rev-vdW-DF2 predicts that an ordered monolayer of the thiol C11H25NS (R-SH → RS* + ½ H2, R = 11-aminoundecyl) on bare Pt(111) (5 molecules per nm², 1 per cell) has a number of gauche dihedrals in the tail chains of 0 per cell, an average number of bonds anchoring the adsorbate to the surface of 2 per molecule and a mean bonding distance between sulfur in the molecule and platinum in the surface of 2.33 angstrom.